DFT results

gas-phase reaction Pt(MeCp)(CH3)3 → Pt(CH3)2 + cyclo[C(CH3)CH(CH3)CHCHCH]
functional: transition-state theory on ωB97M-V//PBE0-D3(BJ) with Lindemann falloff
remark: this method missed its lab check on main-group rates
log10 of the pressure-dependent rate constant in s⁻¹ at 300 °C and 100 Pa of N$_{2}$: -5.0

outward diffusion of N at the Si-terminated tetragonal MoSi2(112) surface, 1.2 N atoms/nm², from its most stable site up to 2.15 Å deep to that on the surface
functional: RPBE + harmonic transition-state theory on rescaled rev-vdW-DF2 geometries and vibrations
remark: not checked against measurements
decimal logarithm of the rate constant k in reciprocal seconds at 200 °C: 9.7
decimal logarithm of the rate constant k in reciprocal seconds at 300 °C: 10.3
decimal logarithm of the rate constant k in reciprocal seconds at 400 °C: 10.8